[r2SCAN] Sc4Ra3O9 (space group R-3m): electrons per atom (filled shells, Sc 3d) = 1.3, band centre from the valence band top (filled shells, Sc 3d) = -2.07 eV, electrons per atom (filled shells, O 2p) = 5.1, band centre from the valence band top (filled shells, O 2p) = -1.51 eV
[r2SCAN] FeRhPt3 (space group Cmcm): magnetic moment = 1.1 μB per atom